Computed values

Formula; System; Theory; Remark; Lowest defect formation energy over all sites, charge state 0 [eV]
oxygen vacancy (V_O) in amorphous indium gallium zinc oxide with In:Ga:Zn = 5:1:6; 162-atom sample no. 7, Fermi level at the conduction band minimum, against ½O2; r2SCAN; "a learned potential made the glass; not checked against measurements"; 2.59